r2SCAN meta-GGA gives an In atom (bonded to 5 O; 2.55 Å from the defect) at interstitial H (charge -1; as a hydroxyl; nearest metals Ga at 2.3 Å, In at 2.6 Å, Zn at 3.0 Å, Ga at 3.1 Å and In at 3.1 Å) in low-density a-InGaZnO₄ model with ρ = 4.75 g·cm⁻³ (remark: not checked against measurements; a learned potential made the glass; metals trap two of the electrons, and in HSE06 such forms are almost never as stable as charge +1; without the cell's charged background, about 0.2 eV higher per unit of positive charge; with the core hole its sign may differ) an initial-state In 1s core-level shift (CLS) from the mean In binding energy in the defect-free film of -0.11 eV and an initial-state indium 1s core-electron binding energy minus that of the same atom without the defect of -0.12 eV.
r2SCAN meta-GGA gives an In atom (bonded to 5 O; to 6 O without the defect; 2.48 Å from the defect) at an O vacancy (charge +2; the missing O was bonded to 3 In and 1 Ga; nearest metals Ga at 1.9 Å, In at 2.3 Å, In at 2.5 Å, In at 2.5 Å and In at 3.4 Å) in amorphous InGaO_x (In/Ga = 3/1) (remark: not checked against measurements; a learned potential made the glass; includes a lasting rearrangement of the glass; without the cell's charged background, about 0.2 eV higher per unit of positive charge; with the core hole its sign may differ) an initial-state In 1s core-level shift (CLS) from the mean In binding energy in the defect-free film of 0.10 eV and an initial-state indium 1s core-electron binding energy minus that of the same atom without the defect of -0.18 eV.
r2SCAN meta-GGA predicts that an In atom (bonded to 5 O; 3.94 Å from the defect) at interstitial H (charge +1; as a hydroxyl; nearest metals Zn at 2.4 Å, Ga at 2.5 Å, In at 2.6 Å, In at 2.9 Å and Ga at 3.0 Å) in amorphous indium gallium zinc oxide with an atomic ratio of In:Ga:Zn = 3:2:1 (remark: not checked against measurements; a learned potential made the glass; without the cell's charged background, about 0.2 eV higher per unit of positive charge; with the core hole its sign may differ) has an initial-state In 1s core-level shift (CLS) from the mean In binding energy in the defect-free film of 0.43 eV and an initial-state indium 1s core-electron binding energy minus that of the same atom without the defect of 0.17 eV.
r2SCAN meta-GGA gives an In atom (bonded to 6 O; 2.79 Å from the defect) at interstitial H (charge -1; as a hydroxyl; nearest metals In at 2.6 Å, In at 2.6 Å, Zn at 2.7 Å, In at 2.8 Å and In at 2.8 Å) in amorphous In-Ga-Zn oxide (In:Ga:Zn = 4:1:1) (remark: not checked against measurements; a learned potential made the glass; metals trap two of the electrons, and in HSE06 such forms are almost never as stable as charge +1; without the cell's charged background, about 0.2 eV higher per unit of positive charge; with the core hole its sign may differ) an initial-state In 1s core-level shift (CLS) from the mean In binding energy in the defect-free film of -0.45 eV and an initial-state indium 1s core-electron binding energy minus that of the same atom without the defect of -0.02 eV.
r2SCAN meta-GGA gives an In atom (bonded to 6 O; 2.71 Å from the defect) at interstitial H (charge +1; as a hydroxyl; nearest metals Zn at 2.2 Å, Zn at 2.5 Å, Zn at 2.5 Å, In at 2.7 Å and Zn at 3.1 Å) in amorphous indium gallium zinc oxide with an atomic ratio of In:Ga:Zn = 1:1:2 (remark: not checked against measurements; a learned potential made the glass; without the cell's charged background, about 0.2 eV higher per unit of positive charge; with the core hole its sign may differ) an initial-state In 1s core-level shift (CLS) from the mean In binding energy in the defect-free film of -0.26 eV and an initial-state indium 1s core-electron binding energy minus that of the same atom without the defect of 0.39 eV.
r2SCAN meta-GGA gives an In atom (bonded to 6 O; 3.20 Å from the defect) at interstitial H (charge -1; as a hydroxyl; nearest metals Ga at 2.4 Å, In at 2.7 Å, In at 2.8 Å, In at 2.8 Å and In at 3.2 Å) in amorphous InGaO_x (In/Ga = 2/1) (remark: not checked against measurements; a learned potential made the glass; it may ionize in a larger cell; metals trap two of the electrons, and in HSE06 such forms are almost never as stable as charge +1; without the cell's charged background, about 0.2 eV higher per unit of positive charge; with the core hole its sign may differ) an initial-state In 1s core-level shift (CLS) from the mean In binding energy in the defect-free film of 0.26 eV and an initial-state indium 1s core-electron binding energy minus that of the same atom without the defect of 0.11 eV.
r2SCAN meta-GGA predicts that an In atom (bonded to 5 O and 1 H; to 5 O without the defect; 2.24 Å from the defect) at an O vacancy holding one H (charge -1; as H on metal; the missing O was bonded to 3 In and 1 Zn; nearest metals Zn at 1.9 Å, In at 2.2 Å, In at 2.2 Å, In at 2.8 Å and Zn at 3.5 Å) in amorphous indium gallium zinc oxide with an atomic ratio of In:Ga:Zn = 2:1:1 (remark: not checked against measurements; a learned potential made the glass; it may ionize in a larger cell; metals trap two of the electrons, and in HSE06 such forms are almost never as stable as charge +1; without the cell's charged background, about 0.2 eV higher per unit of positive charge; with the core hole its sign may differ) has an initial-state In 1s core-level shift (CLS) from the mean In binding energy in the defect-free film of -0.04 eV and an initial-state indium 1s core-electron binding energy minus that of the same atom without the defect of -0.14 eV.
r2SCAN meta-GGA predicts that an In atom (bonded to 5 O; 2.86 Å from the defect) at interstitial H (charge +1; as a hydroxyl; nearest metals Zn at 2.4 Å, In at 2.6 Å, Ga at 2.6 Å, In at 2.7 Å and In at 2.8 Å) in amorphous indium gallium zinc oxide with an atomic ratio of In:Ga:Zn = 10:1:1 (remark: not checked against measurements; a learned potential made the glass; without the cell's charged background, about 0.2 eV higher per unit of positive charge; with the core hole its sign may differ) has an initial-state In 1s core-level shift (CLS) from the mean In binding energy in the defect-free film of 0.10 eV and an initial-state indium 1s core-electron binding energy minus that of the same atom without the defect of 0.15 eV.
r2SCAN meta-GGA predicts that an In atom (neighbours O at 2.03, 2.05, 2.15, 2.20 and 2.22 Å; nearest metal In at 3.12 Å; 2.31 Å from the defect) at an O vacancy (charge +2; the missing O was bonded to 4 In; nearest metals In at 1.9 Å, In at 2.3 Å, In at 2.6 Å, In at 2.8 Å and In at 3.0 Å) in amorphous-phase In₂O₃ (remark: not checked against measurements; a learned potential made the glass; without the cell's charged background, about 0.2 eV higher per unit of positive charge; with the core hole its sign may differ) has an initial-state In 1s core-level shift (CLS) from the mean In binding energy in the defect-free film of 0.48 eV and an initial-state indium 1s core-electron binding energy minus that of the same atom without the defect of 0.74 eV.
r2SCAN meta-GGA predicts that an In atom (neighbours O at 2.10, 2.14, 2.17, 2.21, 2.29 and 2.51 Å; nearest metal Zn at 2.90 Å; 2.34 Å from the defect) at interstitial H (charge +1; as a hydroxyl; nearest metals Zn at 2.3 Å, In at 2.3 Å, Zn at 2.4 Å, Ga at 2.7 Å and Zn at 3.0 Å) in amorphous indium gallium zinc oxide with an atomic ratio of In:Ga:Zn = 2:1:3 (remark: not checked against measurements; a learned potential made the glass; without the cell's charged background, about 0.2 eV higher per unit of positive charge; with the core hole its sign may differ) has an initial-state In 1s core-level shift (CLS) from the mean In binding energy in the defect-free film of 0.40 eV and an initial-state indium 1s core-electron binding energy minus that of the same atom without the defect of 0.39 eV.
r2SCAN meta-GGA predicts that an In atom (neighbours O at 2.11, 2.13, 2.15 and 2.25 Å; H at 1.85 Å; nearest metal Ga at 3.20 Å; 1.65 Å from the defect) at an O vacancy holding one H (charge -1; as H on metal; the missing O was bonded to 4 In; nearest metals In at 1.7 Å, In at 2.2 Å, In at 2.3 Å, In at 2.6 Å and In at 3.7 Å) in amorphous indium gallium zinc oxide with an atomic ratio of In:Ga:Zn = 5:1:6 (remark: not checked against measurements; a learned potential made the glass; it may ionize in a larger cell; metals trap two of the electrons, and in HSE06 such forms are almost never as stable as charge +1; without the cell's charged background, about 0.2 eV higher per unit of positive charge; with the core hole its sign may differ) has an initial-state In 1s core-level shift (CLS) from the mean In binding energy in the defect-free film of 0.35 eV and an initial-state indium 1s core-electron binding energy minus that of the same atom without the defect of 0.33 eV.
r2SCAN meta-GGA gives an In atom (bonded to 5 O; to 6 O without the defect; 2.40 Å from the defect) at an O vacancy (charge 0; the missing O was bonded to 2 In and 2 Ga; nearest metals Ga at 1.5 Å, Ga at 1.9 Å, In at 2.4 Å, In at 2.5 Å and Zn at 3.5 Å) in amorphous indium gallium zinc oxide with an atomic ratio of In:Ga:Zn = 4:2:3 (remark: not checked against measurements; a learned potential made the glass; it may ionize in a larger cell; with the core hole its sign may differ) an initial-state In 1s core-level shift (CLS) from the mean In binding energy in the defect-free film of -0.06 eV and an initial-state indium 1s core-electron binding energy minus that of the same atom without the defect of 0.09 eV.
r2SCAN meta-GGA gives an In atom (bonded to 5 O; 3.97 Å from the defect) at an O vacancy (charge +2; the missing O was bonded to 3 Ga; nearest metals Ga at 1.9 Å, Ga at 1.9 Å, Ga at 2.4 Å, Zn at 2.7 Å and Zn at 3.1 Å) in amorphous indium gallium zinc oxide with an atomic ratio of In:Ga:Zn = 1:3:2 (remark: not checked against measurements; a learned potential made the glass; without the cell's charged background, about 0.2 eV higher per unit of positive charge; with the core hole its sign may differ) an initial-state In 1s core-level shift (CLS) from the mean In binding energy in the defect-free film of 0.07 eV and an initial-state indium 1s core-electron binding energy minus that of the same atom without the defect of 0.19 eV.
r2SCAN meta-GGA gives an In atom (bonded to 6 O; 3.58 Å from the defect) at interstitial H (charge -1; as H on metal; nearest metals In at 1.8 Å, Zn at 2.3 Å, Zn at 2.6 Å, Zn at 2.7 Å and In at 3.2 Å) in amorphous InZnO_x (In/Zn = 1/1) (remark: not checked against measurements; a learned potential made the glass; usually not the lowest form at this charge; without the cell's charged background, about 0.2 eV higher per unit of positive charge; with the core hole its sign may differ) an initial-state In 1s core-level shift (CLS) from the mean In binding energy in the defect-free film of -0.32 eV and an initial-state indium 1s core-electron binding energy minus that of the same atom without the defect of -0.03 eV.
r2SCAN meta-GGA predicts that an In atom (bonded to 5 O; 3.43 Å from the defect) at an O vacancy (charge +2; the missing O was bonded to 4 Zn; nearest metals Zn at 1.9 Å, Zn at 2.0 Å, Zn at 2.1 Å, Zn at 2.5 Å and Zn at 2.9 Å) in amorphous InZnO_x (In/Zn = 1/5) (remark: not checked against measurements; a learned potential made the glass; without the cell's charged background, about 0.2 eV higher per unit of positive charge; with the core hole its sign may differ) has an initial-state In 1s core-level shift (CLS) from the mean In binding energy in the defect-free film of 0.03 eV and an initial-state indium 1s core-electron binding energy minus that of the same atom without the defect of -0.34 eV.
r2SCAN meta-GGA gives an In atom (neighbours O at 2.19, 2.19, 2.22, 2.25 and 2.31 Å; H at 1.75 Å; nearest metal Zn at 2.94 Å; 1.75 Å from the defect) at interstitial H (charge -1; as H on metal; nearest metals In at 1.8 Å, Ga at 2.2 Å, Ga at 2.7 Å, Zn at 3.1 Å and In at 3.1 Å) in amorphous indium gallium zinc oxide with an atomic ratio of In:Ga:Zn = 1:2:1 (remark: not checked against measurements; a learned potential made the glass; usually not the lowest form at this charge; without the cell's charged background, about 0.2 eV higher per unit of positive charge; with the core hole its sign may differ) an initial-state In 1s core-level shift (CLS) from the mean In binding energy in the defect-free film of -0.03 eV and an initial-state indium 1s core-electron binding energy minus that of the same atom without the defect of -0.70 eV.
r2SCAN meta-GGA gives an In atom (bonded to 6 O; 2.17 Å from the defect) at an O vacancy (charge 0; the missing O was bonded to 1 In and 3 Zn; nearest metals Zn at 1.8 Å, Zn at 1.8 Å, Zn at 1.8 Å, In at 2.2 Å and Zn at 3.1 Å) in amorphous In-Zn oxide (In:Zn = 1:3) (remark: not checked against measurements; a learned potential made the glass; includes a lasting rearrangement of the glass; with the core hole its sign may differ) an initial-state In 1s core-level shift (CLS) from the mean In binding energy in the defect-free film of 0.50 eV and an initial-state indium 1s core-electron binding energy minus that of the same atom without the defect of 0.61 eV.
r2SCAN meta-GGA predicts that an In atom (bonded to 6 O; 4.00 Å from the defect) at interstitial H (charge -1; as H on metal; nearest metals Ga at 1.7 Å, In at 2.0 Å, Ga at 3.3 Å, In at 3.3 Å and In at 3.4 Å) in amorphous In-Ga oxide (In:Ga = 1:1) (remark: not checked against measurements; a learned potential made the glass; usually not the lowest form at this charge; without the cell's charged background, about 0.2 eV higher per unit of positive charge; with the core hole its sign may differ) has an initial-state In 1s core-level shift (CLS) from the mean In binding energy in the defect-free film of 0.43 eV and an initial-state indium 1s core-electron binding energy minus that of the same atom without the defect of -0.03 eV.
r2SCAN meta-GGA predicts that an In atom (bonded to 5 O; 3.83 Å from the defect) at an O vacancy (charge +2; the missing O was bonded to 1 Ga and 2 Zn; nearest metals Zn at 2.4 Å, Zn at 2.5 Å, Ga at 2.7 Å, In at 2.9 Å and Ga at 3.4 Å) in amorphous indium gallium zinc oxide with an atomic ratio of In:Ga:Zn = 5:1:3 (remark: not checked against measurements; a learned potential made the glass; without the cell's charged background, about 0.2 eV higher per unit of positive charge; with the core hole its sign may differ) has an initial-state In 1s core-level shift (CLS) from the mean In binding energy in the defect-free film of -0.31 eV and an initial-state indium 1s core-electron binding energy minus that of the same atom without the defect of 0.06 eV.
r2SCAN meta-GGA gives an In atom (bonded to 5 O; 3.91 Å from the defect) at interstitial H (charge -1; as H on metal; nearest metals Zn at 1.7 Å, Zn at 1.7 Å, In at 2.7 Å, In at 3.2 Å and Zn at 3.4 Å) in amorphous In-Ga-Zn oxide (In:Ga:Zn = 2:1:2) (remark: not checked against measurements; a learned potential made the glass; usually not the lowest form at this charge; without the cell's charged background, about 0.2 eV higher per unit of positive charge; with the core hole its sign may differ) an initial-state In 1s core-level shift (CLS) from the mean In binding energy in the defect-free film of -0.62 eV and an initial-state indium 1s core-electron binding energy minus that of the same atom without the defect of -0.17 eV.
r2SCAN meta-GGA gives an In atom (bonded to 5 O; 3.94 Å from the defect) at an O vacancy holding one H (charge +1; as H on metal; the missing O was bonded to 3 Ga; nearest metals Ga at 1.8 Å, Ga at 2.2 Å, Ga at 2.3 Å, Ga at 2.8 Å and Ga at 3.4 Å) in amorphous InGaO_x (In/Ga = 1/5) (remark: not checked against measurements; a learned potential made the glass; without the cell's charged background, about 0.2 eV higher per unit of positive charge; with the core hole its sign may differ) an initial-state In 1s core-level shift (CLS) from the mean In binding energy in the defect-free film of 0.35 eV and an initial-state indium 1s core-electron binding energy minus that of the same atom without the defect of 0.03 eV.
r2SCAN meta-GGA predicts that an In atom (bonded to 6 O; 3.94 Å from the defect) at interstitial H (charge -1; as a hydroxyl; nearest metals Zn at 2.3 Å, Ga at 2.4 Å, Zn at 2.7 Å, In at 2.8 Å and Ga at 2.8 Å) in amorphous indium gallium zinc oxide with an atomic ratio of In:Ga:Zn = 3:1:2 (remark: not checked against measurements; a learned potential made the glass; it may ionize in a larger cell; metals trap two of the electrons, and in HSE06 such forms are almost never as stable as charge +1; includes a lasting rearrangement of the glass; without the cell's charged background, about 0.2 eV higher per unit of positive charge; with the core hole its sign may differ) has an initial-state In 1s core-level shift (CLS) from the mean In binding energy in the defect-free film of 0.87 eV and an initial-state indium 1s core-electron binding energy minus that of the same atom without the defect of 0.00 eV.
r2SCAN meta-GGA gives an In atom (bonded to 5 O; to 6 O without the defect; 2.59 Å from the defect) at an O vacancy (charge 0; the missing O was bonded to 4 In; nearest metals In at 1.9 Å, In at 2.0 Å, In at 2.6 Å, In at 2.6 Å and In at 3.6 Å) in amorphous indium gallium zinc oxide with an atomic ratio of In:Ga:Zn = 3:1:1 (remark: not checked against measurements; a learned potential made the glass; with the core hole its sign may differ) an initial-state In 1s core-level shift (CLS) from the mean In binding energy in the defect-free film of 0.60 eV and an initial-state indium 1s core-electron binding energy minus that of the same atom without the defect of 0.15 eV.
r2SCAN meta-GGA gives an In atom (bonded to 5 O; 3.12 Å from the defect) at interstitial H (charge -1; as H on metal; nearest metals In at 1.7 Å, In at 3.1 Å, In at 3.2 Å, Ga at 3.4 Å and Ga at 3.5 Å) in amorphous indium gallium zinc oxide with an atomic ratio of In:Ga:Zn = 2:2:1 (remark: not checked against measurements; a learned potential made the glass; usually not the lowest form at this charge; includes a lasting rearrangement of the glass; without the cell's charged background, about 0.2 eV higher per unit of positive charge; with the core hole its sign may differ) an initial-state In 1s core-level shift (CLS) from the mean In binding energy in the defect-free film of -0.01 eV and an initial-state indium 1s core-electron binding energy minus that of the same atom without the defect of 0.04 eV.
r2SCAN meta-GGA predicts that an In atom (bonded to 5 O; to 6 O without the defect; 2.83 Å from the defect) at an O vacancy holding one H (charge -1; as H on metal; the missing O was bonded to 2 In, 1 Ga and 1 Zn; nearest metals In at 1.5 Å, In at 1.8 Å, In at 2.6 Å, In at 2.8 Å and Ga at 3.4 Å) in amorphous In-Ga-Zn oxide (In:Ga:Zn = 2:3:1) (remark: not checked against measurements; a learned potential made the glass; metals trap two of the electrons, and in HSE06 such forms are almost never as stable as charge +1; without the cell's charged background, about 0.2 eV higher per unit of positive charge; with the core hole its sign may differ) has an initial-state In 1s core-level shift (CLS) from the mean In binding energy in the defect-free film of 0.12 eV and an initial-state indium 1s core-electron binding energy minus that of the same atom without the defect of 0.23 eV.